Simulation summary

Sc3AlN2 in P63/mmc, neutral Al vacancy, 48-atom cell by r²SCAN → average outward breathing displacement of the defect's nearest neighbours -0.003 Å, largest displacement magnitude among host-lattice atoms 0.159 Å
Ca2TeCl2 in P-3m1, #164 by r²SCAN → formation energy per atom -2.38 eV per atom
(010) In2AlNP2 surface in Imm2, #44, 7.9 Å film by HLE16 → CBM depth below vacuum 5.04 eV
NiBi in Cmcm, (100) surface, 7.4 Å film by HSE → average DOS within approximately ±0.2 eV of the Fermi level 0.560 states/eV per atom
Ge5S2Se2Te in Cm, #8, neutral missing Se atom (V_Se) (site 2 of 2), 30-atom cell by HSE → calculated occupied-unoccupied gap 0.000 eV
Sc3Zr2N4 in R-3m, (10-11) surface, 5.5 Å film by HSE (remark: doubtful: it includes the strain energy of another functional's geometry) → surface formation energy 2.50 J/m²
1T-PtSe2 in P-3m1, #164, Be atom occupying a Pt lattice site (Be_Pt), 1 in 9 by rVV10 → average DOS within approximately ±0.4 eV of the Fermi level 0.299 states/eV per atom
YTi2Rh2 in I4/mmm, #139, neutral missing Ti atom (V_Ti), 25-atom cell, from the pure elements by GGA-PBEsol → formation energy E_f 2.63 eV
(11-20) CoAgAl2 surface in P-3m1, #164, 8.5 Å film by PET-OMat-S (machine-learned potential) → surface formation energy 1.32 J/m²
MgYCuP2 in P3m1, #156 by GGA-PBEsol → calculated direct band gap 1.171 eV
MnFeB3 in Cmcm, #63 by GGA-PBEsol → formation energy per atom -0.39 eV per atom
(010) Zr3Zn4In2 surface in C2/m, #12, 8.8 Å film by SG4 → calculated band-gap energy 0.00 eV
Al2In2PAsSb2 in Amm2 by r2SCAN+rVV10 → orientationally averaged effective hole mass (harmonic average) 0.145 mₑ
Al2Te2BrI in Cm, #8, Bi atom occupying a Te lattice site (Bi_Te) (site 1 of 2), 1 in 12 by PET-OMAD-S+D3(BJ) (machine-learned potential) → energy of substitution 1.65 eV
SrMgSc2Au4 in R-3m, #166 by GGA-PBEsol → average DOS within approximately ±0.4 eV of the Fermi level 0.625 states/eV per atom
monoclinic YNbO4, P atom occupying an O lattice site (P_O) (3-fold site), 1 in 16 by GGA-PBEsol → calculated occupied-unoccupied gap 0.329 eV
CaYCu2Ga4 in Amm2, #38 by r²SCAN → formation energy per atom -0.50 eV per atom
(001) CrNi2 surface in I4/mmm, #139, 21.3 Å film by HISS (remark: doubtful: it includes the strain energy of another functional's geometry) → surface formation energy 2.10 J/m²
Fe2Al3 in I4/mmm, neutral Al-on-Fe antisite, 25-atom cell by TPSS → average DOS within approximately ±0.4 eV of the Fermi level 0.515 states/eV per atom, total spin moment per cell 0.009 μ_B, maximum spin magnetic moment on a single atom 0.003 μ_B
Y3Pd2Ga3Ge in P-62m, #189 by GGA-PBEsol → min. optical phonon freq. at Γ (imag. as negative) 88.82 1/cm
NaAgGaAlO4 in I-4, #82 by GGA-PBEsol → average ε_∞ 3.702, n_∞ (orientational average) 1.924
Co4Ru2NiPdCu6 in Amm2, #38 by r²SCAN → formation energy per atom 0.14 eV per atom
BaPdSn3, thin film exposing the (100) face, about 10 Å thick, with Ni for the outermost Pd by HSE → E_vac − E_F 3.78 eV
(11-20) IrB surface in P-6m2, #187, 4.5 Å film by SOGGA → E_vac − E_F 5.44 eV
(11-20) Sr2AsCl surface in R-3m, #166, 11.1 Å film by HSE → CBM depth below vacuum 2.42 eV
(110) ScV2 surface in I4/mmm, #139, 4.5 Å film by r²SCAN → surface formation energy 1.83 J/m²
Cs2AlF5 in P4/mmm, Si substituting for Al, 1 in 4 by DFT-LDA (remark: doubtful) → total spin moment per cell 0.111 μ_B, maximum spin magnetic moment on a single atom 0.001 μ_B
Y2Pt8P in Cm, neutral N interstitial, 33-atom cell, from the pure elements by r²SCAN → formation energy E_f 1.42 eV
TiCr3Te8 in R-3m, #166, nanosheet, 1 layer by TM (remark: doubtful: it includes the strain energy of another functional's geometry) → formation energy per atom -0.31 eV per atom
BaSrGe2N4 in I-4, #82 by MACE-MPA-0 (machine-learned potential) → mean atomic volume 15.4 Å3/atom
CsRbPdH4 in P-4n2, #118 by HSE (remark: doubtful: it includes the strain energy of another functional's geometry) → formation energy per atom -0.35 eV per atom
Zr3SSe5 in P31m, #157, nanosheet, 1 layer by DFT-LDA → calculated direct band gap 1.141 eV